First-principles data

Ir6Al2B in Fm-3m, (111) surface, 18.1 Å film by rMS-RPBEl (remark: doubtful: it includes the strain energy of another functional's geometry) => surface energy 2.42 J/m^2
Fe₃Al(100) surface in I4/mmm, #139, film thickness 6.0 Å by GGA-PBEsol => surface energy 2.53 J/m^2
Mo₂SSe₂Te, chlorine substituting for sulfur (Cl_S) in a sheet, substituted fraction x = 1/6 by r²SCAN => unit-cell edge length a 3.357 Å, b lattice parameter 5.798 Å, separation of the outermost nuclei along the surface normal 3.575 Å, average of the 3 shortest interatomic distances from the doping site 2.485 Å, change in the in-plane area per atom 1.040 %
TiCoPdGa in I4̄m2, #119, lead substituting for gallium (Pb_Ga), substituted fraction x = 1/8 by BEEF-vdW (remark: doubtful: it includes the strain energy of another functional's geometry) => ΔE_sub 2.03 eV
Mn5Si3-type Zr5Si3 in P63/mcm, Cu substituting for Si, 1 in 12 by r²SCAN+rVV10 (remark: doubtful: it includes the strain energy of another functional's geometry) => ΔE_sub 2.33 eV
perovskite-type CdGeO₃, silicon substituting for germanium (Si_Ge), substituted fraction x = 1/8 by HSE => calculated widest band gap in the vicinity of the Fermi level 3.130 eV, calculated HOMO-LUMO gap 3.130 eV
LaRhSn₃ in I4mm, #107, neutral tin vacancy (V_Sn) (9-fold site), 25 atoms per supercell, pure elements as reference by r²SCAN+SOC (remark: doubtful: it includes the strain energy of another functional's geometry) => energy of formation 1.63 eV
FeCoPt₂(010) surface in Cm, #8, film thickness 5.4 Å by vdW-DF-cx => work function 4.67 eV
Ga₂Al₃As₃Sb₂ in I4̄m2, #119 by PET-MAD-S 1.6 (machine-learned potential) => mean atomic volume 25.4 Å³ per atom
LuInI₆ in C2, #5, two-dimensional crystal, 2 monolayers by r²SCAN+D3(BJ) => IP 6.67 eV
LiZrPdAl in F-43m, Be substituting for Li, 1 in 8 by HSE (remark: doubtful: it includes the strain energy of another functional's geometry) => ΔE_sub 0.86 eV
CsKTe in P4/nmm, #129 by GW (G0W0@r²SCAN) => calculated energy gap 3.56 eV
Co₂Cu₃AgAl₄ in Amm2, #38 by GGA-PBEsol => crystallographic density Dx 6.510 g/cm3, average nearest-neighbor distance 2.570 Å, unit-cell edge length a 3.818 Å, b lattice parameter 3.819 Å, lattice constant c 18.35 Å, average distance between Cu and its 12 nearest neighbours 2.615 Å
Si2N2O in Cmc21, Sb substituting for O, 8.33% Sb by TM => net magnetic moment of the simulation cell (spin only) 1 μB, highest spin moment of any atom 0.335 μB
MnPd₄Cu₂Ni₂ in Imm2, #44 by MACE-MPA-0 (machine-learned potential) => formation energy from the elements -0.10 eV per atom
PtAs(101̄0) surface in P6₃/mmc, #194, film thickness 6.7 Å by GGA-PBEsol => calculated energy gap 0.00 eV
CaMnF₆(010) surface in C2/m, #12, film thickness 11.4 Å by HSE (remark: doubtful: the result may have an error that comes from the set-up or the analysis) => highest spin moment of any atom 2.627 μB
Mg₂RhAl₄Ge₂ in C2/m, #12, neutral rhodium on the germanium site (Rh_Ge), cell size N_atoms = 36 by DFT-LDA => near-Fermi-level density of states (DOS, window half-width ≈ 0.4 eV) 0.235 states/eV per atom
AlB2-type ZrB₂ in P6/mmm, #191, gold substituting for zirconium (Au_Zr), substituted fraction x = 1/8 by HSE => ΔE_sub 6.83 eV
A15 V₃Pd, gold substituting for palladium (Au_Pd), substituted fraction x = 1/8 by r²SCAN => ΔE_sub 0.31 eV
GaAl₃As₂Sb₂(112̄0) surface in P3m1, #156, film thickness 8.3 Å by GGA-PBEsol => electron affinity 3.86 eV
orthorhombic AgInSe₂(100) surface, film thickness 7.3 Å by GGA-PBEsol => IP 5.77 eV
PtCu₄Ni₂ in P1̄, #2 by EAM (force field) => mean atomic volume 11.5 Å³ per atom
MgPtPd4 in Cmmm, neutral B interstitial, 36-atom cell, from the pure elements by r²SCAN => energy of formation -1.02 eV